DFT results

## Ag2Mg6Pt in P-3m1, No. 164, (10-10)-oriented surface, 16.2 Å slab
r2SCAN+SOC results
remark: doubtful: the cells may differ in a second way, such as a distortion that only some of them made, so their differences needn't come from the stated change
work function Φ: 3.67 eV

## Ga2Sr5 in C2/c, No. 15, (100)-oriented surface, 9.0 Å slab
GGA-PBEsol results
work function Φ: 2.42 eV

## P2Pd7Sn in Fmmm, No. 69, (110)-oriented surface, 5.9 Å slab
AM05 results
work function Φ: 4.38 eV

## In5N2P2Sb in I-4m2, No. 119, (100)-oriented surface, 7.8 Å slab
HISS results
work function Φ: 4.06 eV

## Al3Nb2Ru6Ti in Immm, No. 71, (001)-oriented surface, 12.9 Å slab
r²SCAN results
work function Φ: 4.54 eV

## YRh2As2 in P4/nmm, (100) surface, 6.2 Å film
AM05 results
work function Φ: 3.92 eV

## AuNi2Zr2 in P4/mbm, No. 127, (101)-oriented surface, 10.4 Å slab
HSE12s results
work function Φ: 3.44 eV

## Ga2InSb3 in C222_1, No. 20, (110)-oriented surface, 12.0 Å slab
GGA-PBEsol results
work function Φ: 4.24 eV

## Ca3Ga4Si2, (110)-oriented film, film thickness ~8 Å, plane indexed on the ordered lattice, Li replacing the outermost Ca atoms
GGA-PBEsol results
work function Φ: 3.97 eV

## Pt3Sn4 in C2/m, No. 12, (001)-oriented surface, 10.8 Å slab
r²SCAN results
work function Φ: 4.59 eV

## AsOsZr in P-62m, No. 189, (10-10)-oriented surface, 22.7 Å slab
r2SCAN+SOC results
work function Φ: 3.77 eV

## IrSi2Y2 in C2/m, No. 12, (010)-oriented surface, 8.3 Å slab
GGA-PBEsol results
work function Φ: 3.87 eV